{"formula": "Si₇C", "sg": "P3m1, trigonal", "xc": "MACE-MPA-0 (machine-learned potential)", "mixing energy relative to C and Si in the P63/mmc structure [meV/atom]": 204.7}